Computed values

* BaMg2LaFe (P4/mmm, #123): PBEsol+DMFT largest screened d-shell local moment in the paramagnetic phase 0.565 Bohr magnetons, largest unscreened (instantaneous) d-shell local moment 1.776 Bohr magnetons, ratio of the quasiparticle effective mass to the band mass 1.337
* Sr2La2CoW2O12 (R-3m, #166): PBEsol+DMFT largest screened d-shell local moment in the paramagnetic phase 2.802 Bohr magnetons, largest unscreened (instantaneous) d-shell local moment 2.845 Bohr magnetons
* Ni4Pt4Cu (I4/mmm, #139), (110) plane strained biaxially by -1.5%: PBEsol+DMFT largest screened d-shell local moment in the paramagnetic phase 0.360 Bohr magnetons, largest unscreened (instantaneous) d-shell local moment 1.046 Bohr magnetons, ratio of the quasiparticle effective mass to the band mass 1.764
* B1-MoN (Fm-3m): PBEsol+DMFT largest screened d-shell local moment in the paramagnetic phase 0.216 Bohr magnetons, largest unscreened (instantaneous) d-shell local moment 1.711 Bohr magnetons, ratio of the quasiparticle effective mass to the band mass 1.229
* LuNi4Cu3O12 (Im-3, #204): PBEsol+DMFT largest screened d-shell local moment in the paramagnetic phase 0.403 Bohr magnetons, largest unscreened (instantaneous) d-shell local moment 1.314 Bohr magnetons, ratio of the quasiparticle effective mass to the band mass 1.829
* Fe3Co (Cmmm, #65): PBEsol+DMFT largest screened d-shell local moment in the paramagnetic phase 1.830 Bohr magnetons, largest unscreened (instantaneous) d-shell local moment 2.369 Bohr magnetons
* Ta5Mn4Ni (P4/mmm, #123), (001) plane strained biaxially by +3%: PBEsol+DMFT largest screened d-shell local moment in the paramagnetic phase 0.198 Bohr magnetons, largest unscreened (instantaneous) d-shell local moment 1.784 Bohr magnetons, ratio of the quasiparticle effective mass to the band mass 1.248
* nickel oxide (R-3m, #166), uniaxially strained by +1.5% along [1-100]: PBEsol+DMFT largest screened d-shell local moment in the paramagnetic phase 1.879 Bohr magnetons, largest unscreened (instantaneous) d-shell local moment 1.909 Bohr magnetons
* HfV3O6 (R-3, #148): PBEsol+DMFT largest screened d-shell local moment in the paramagnetic phase 0.070 Bohr magnetons, largest unscreened (instantaneous) d-shell local moment 1.621 Bohr magnetons
* Ba3NbFe2S9 (P-3m1): PBEsol+DMFT largest screened d-shell local moment in the paramagnetic phase 2.871 Bohr magnetons, largest unscreened (instantaneous) d-shell local moment 3.060 Bohr magnetons
* Fe7Ga (I4/mmm, #139): PBEsol+DMFT largest screened d-shell local moment in the paramagnetic phase 2.328 Bohr magnetons, largest unscreened (instantaneous) d-shell local moment 2.618 Bohr magnetons
* Ir2Co5 (R-3m), +0.75% biaxial strain in the (0001) plane: PBEsol+DMFT largest screened d-shell local moment in the paramagnetic phase 0.847 Bohr magnetons, largest unscreened (instantaneous) d-shell local moment 1.648 Bohr magnetons, ratio of the quasiparticle effective mass to the band mass 2.023
* NbMo2CrN4 (P3m1, #156), P3m1-ordered, unlike-pair fraction 4%: PBEsol+DMFT largest screened d-shell local moment in the paramagnetic phase 1.792 Bohr magnetons, largest unscreened (instantaneous) d-shell local moment 2.423 Bohr magnetons
* Pd2AgSn (P4/mmm, #123): PBEsol+DMFT largest screened d-shell local moment in the paramagnetic phase 0.020 Bohr magnetons, largest unscreened (instantaneous) d-shell local moment 0.649 Bohr magnetons, ratio of the quasiparticle effective mass to the band mass 1.016
* Sc2Co3Ir3B4 (P6/mmm), +2.25% shear strain between [1-100] and [0001]: PBEsol+DMFT largest screened d-shell local moment in the paramagnetic phase 0.265 Bohr magnetons, largest unscreened (instantaneous) d-shell local moment 1.426 Bohr magnetons, ratio of the quasiparticle effective mass to the band mass 1.314
* HfZr2Ni4Ge4 (Immm, #71), uniaxially strained by +0.5% along [100]: PBEsol+DMFT largest screened d-shell local moment in the paramagnetic phase 0.056 Bohr magnetons, largest unscreened (instantaneous) d-shell local moment 1.001 Bohr magnetons, ratio of the quasiparticle effective mass to the band mass 1.201